| Formula | Space group | Method | Remark | Result |
|---|---|---|---|---|
| Hf$_3$ZrSb$_2$As$_2$ | P-3m1, #164 | PBEsol | doubtful: the average over energy may be far from the value at the Fermi level itself, and can even change the other way | DOS near E$_F$ (about ±0.4 eV) 0.269 states/eV per atom |
| TaPd$_3$ | Pmmn, #59 | PET-OMat-S (machine-learned potential) | - | isotropic shear modulus μ (Hill approximation) 81.14 GPa; Hill-averaged Young's modulus 215.5 GPa; Voigt-Reuss-Hill Poisson ratio ν$_{VRH}$ 0.328; longitudinal wave speed c$_L$ in a polycrystal 4.870 km/s; polycrystalline shear wave velocity 2.464 km/s; θ$_D$^el 329.6 K |